DFT results

crystal, system, method, remark, binding energy offset of the indium 3d5/2 photoemission peak from the substrate's own peak [eV]
pristine InP (110) facet, "surface In atom (bonded to 3 P, and to O of the adsorbate; 0.5 Å below the adsorbate-free surface's top heavy atom; one of 2 alike) beside intact adsorbed MoO2Cl2, surface coverage 0.68 nm⁻²", PBEsol ΔSCF on r²SCAN+rVV10 geometries, "its lab check passed, but had no case like this", 0.05